r2SCAN molecular dynamics gives the recoil ejection of Cl from the surface of Si(111):H (1 H per top Si) + 5.2 HCl/nm² (6.204 eV Cl recoil perpendicular to and away from the surface, outermost site, 1 Cl–Si surface bond, cell area 1.15 nm², 0 K, one run) a restoring force on Cl at 9.27 fs of 2.72 eV/Å, a restoring force on Cl at 20.02 fs of 2.57 eV/Å, a restoring force on Cl at 32.65 fs of 2.08 eV/Å, a restoring force on Cl at 45.85 fs of 1.65 eV/Å, a restoring force on Cl at 63.45 fs of 0.75 eV/Å and a restoring force on Cl at 83.25 fs of 0.34 eV/Å.